Calculated properties

tetragonal IrSrSi [No. 129] was studied in MACE-MPA-0 (machine-learned potential) (remark: doubtful: it relaxed to a cell whose proportions differ from the given one's by over 8%), where its frequency of the lowest Γ-point optical mode (negative values denote imaginary frequencies) equals 90.71 1/cm.

Within HSE06, hexagonal AlNaSbH [No. 186] (on the lattice of NaAlAsH) is found to have a frequency of the lowest Γ-point optical mode (negative values denote imaginary frequencies) of 57.95 1/cm.

Within r2SCAN, Pb2HgSSe2 [Imm2] is found to have a frequency of the lowest Γ-point optical mode (negative values denote imaginary frequencies) of -46.73 1/cm.

Within r2SCAN, La3YO6 [P3m1] is found to have a frequency of the lowest Γ-point optical mode (negative values denote imaginary frequencies) of 65.19 1/cm, a mean κ_lat (T = 300 K) of 2.621 W m-1 K-1, a κph(300 K) perpendicular to the c axis of 2.711 W m-1 K-1, a κL along the c axis at 300 K of 2.440 W m-1 K-1 and a directionally averaged lattice thermal conductivity at 300 K without isotope scattering of 2.621 W m-1 K-1.

trigonal WMoAgCs₃O₈ [No. 156] was studied in r2SCAN, where its frequency of the lowest Γ-point optical mode (negative values denote imaginary frequencies) equals 33.12 1/cm.

Within HSE06, cubic AcSCl [No. 216] (+0.5% biaxial strain in the (111) plane) is found to have a frequency of the lowest Γ-point optical mode (negative values denote imaginary frequencies) of 148.8 1/cm.

Within r2SCAN, rhombohedral Al₂In₃AsSb₄ [No. 160] (-1.5% biaxial strain in the (0001) plane) is found to have a frequency of the lowest Γ-point optical mode (negative values denote imaginary frequencies) of 28.48 1/cm.

Within PBEsol, tetragonal Al₂Mo₃ [No. 127] is found to have a frequency of the lowest Γ-point optical mode (negative values denote imaginary frequencies) of 64.43 1/cm.

Ti4NbCo [P4/mmm] (+6.75% shear strain between [001] and [100]) was studied in r2SCAN, where its frequency of the lowest Γ-point optical mode (negative values denote imaginary frequencies) equals 92.93 1/cm.

cubic In₄CaSrO₈ [No. 216] was studied in MACE-MPA-0 (machine-learned potential), where its frequency of the lowest Γ-point optical mode (negative values denote imaginary frequencies) equals 88.08 1/cm.

rhombohedral KNbO3 [R3m] was studied in HSE06, where its frequency of the lowest Γ-point optical mode (negative values denote imaginary frequencies) equals 184.0 1/cm.

tetragonal Al₂InNP₂ [No. 119] (+0.75% shear strain between [100] and [001]) was studied in PBEsol, where its frequency of the lowest Γ-point optical mode (negative values denote imaginary frequencies) equals 79.43 1/cm, its mean κ_lat (T = 300 K) equals 12.85 W m-1 K-1, its κph(300 K) perpendicular to the c axis equals 15.97 W m-1 K-1 and its directionally averaged lattice thermal conductivity at 300 K without isotope scattering equals 12.86 W m-1 K-1.

Within PBEsol, tetragonal Mg₂GeSiAs₄ [No. 121] is found to have a frequency of the lowest Γ-point optical mode (negative values denote imaginary frequencies) of 63.50 1/cm.

Within LDA, tetragonal ordered Ba₂Sb₀.₅P₀.₅ [No. 123] is found to have a frequency of the lowest Γ-point optical mode (negative values denote imaginary frequencies) of -34.20 1/cm.

rhombohedral NiRh₃Ca₂ [No. 166] (+2% uniaxial strain along [1-100]) was studied in PBEsol, where its frequency of the lowest Γ-point optical mode (negative values denote imaginary frequencies) equals 102.3 1/cm.

Hg2Zn4S5Se [R3m] (+2% biaxial strain in the (0001) plane) was studied in PET-OMat-S (machine-learned potential), where its frequency of the lowest Γ-point optical mode (negative values denote imaginary frequencies) equals 22.93 1/cm.

rhombohedral RhSrCl₆ [No. 166] was studied in SevenNet-l3i5 (machine-learned potential) (remark: doubtful: it relaxed to a cell whose proportions differ from the given one's by over 8%), where its frequency of the lowest Γ-point optical mode (negative values denote imaginary frequencies) equals -42.91 1/cm.

Within LDA, trigonal Zn₂CsRbAs₂ [No. 164] is found to have a frequency of the lowest Γ-point optical mode (negative values denote imaginary frequencies) of 46.03 1/cm.

Within HISS, trigonal Mo₄W₃Nb₂ [No. 164] is found to have a frequency of the lowest Γ-point optical mode (negative values denote imaginary frequencies) of 126.0 1/cm.

cubic AgCuYCa [No. 216] was studied in PBEsol, where its frequency of the lowest Γ-point optical mode (negative values denote imaginary frequencies) equals 70.78 1/cm, its electron-phonon coupling strength λ equals 0.443 and its conduction-electron mean free path at 300 K equals 6.005 nm.

Within PBEsol, orthorhombic TiZr₂TaN₄ [No. 25] is found to have a frequency of the lowest Γ-point optical mode (negative values denote imaginary frequencies) of 155.9 1/cm, an electron-phonon coupling strength λ of 0.437 and a conduction-electron mean free path at 300 K of 6.466 nm.

HfTaPd10 [C2/m] was studied in PET-OMat-S (machine-learned potential), where its frequency of the lowest Γ-point optical mode (negative values denote imaginary frequencies) equals 71.70 1/cm.

Within EAM (force field), MgZrCo [Cmcm] (at 9 GPa) (remark: doubtful: it relaxed to a cell whose proportions differ from the given one's by over 8%) is found to have a frequency of the lowest Γ-point optical mode (negative values denote imaginary frequencies) of 105.3 1/cm.

Within PBEsol, Cd5STe4 [R3m] (+1.6% uniaxial strain along [1-100], other dimensions held) is found to have a frequency of the lowest Γ-point optical mode (negative values denote imaginary frequencies) of 21.30 1/cm.

YTaAs [I4/mmm] was studied in HSE06, where its frequency of the lowest Γ-point optical mode (negative values denote imaginary frequencies) equals 121.2 1/cm.

orthorhombic PbSi₅C₆ [No. 25] was studied in PBEsol, where its frequency of the lowest Γ-point optical mode (negative values denote imaginary frequencies) equals 108.2 1/cm.

orthorhombic Ga₂BaTe₄ [No. 66] was studied in r2SCAN, where its frequency of the lowest Γ-point optical mode (negative values denote imaginary frequencies) equals 30.38 1/cm.

rhombohedral ordered In₀.₂₅Ga₀.₇₅As [No. 160] was studied in LDA, where its frequency of the lowest Γ-point optical mode (negative values denote imaginary frequencies) equals 39.75 1/cm.

orthorhombic MoTa₂NbB₄ [No. 38] was studied in PET-MAD-S 1.6 (machine-learned potential), where its frequency of the lowest Γ-point optical mode (negative values denote imaginary frequencies) equals 149.7 1/cm.

BeCN2 [I-4m2] (+1% uniaxial strain along [001]) was studied in r2SCAN, where its frequency of the lowest Γ-point optical mode (negative values denote imaginary frequencies) equals 363.5 1/cm and its κph(300 K) perpendicular to the c axis equals 68.37 W m-1 K-1.

Within r2SCAN, rhombohedral GaV₂C [No. 160] is found to have a frequency of the lowest Γ-point optical mode (negative values denote imaginary frequencies) of 124.8 1/cm.

MgCuAl [I4mm] was studied in PBEsol, where its frequency of the lowest Γ-point optical mode (negative values denote imaginary frequencies) equals 183.2 1/cm.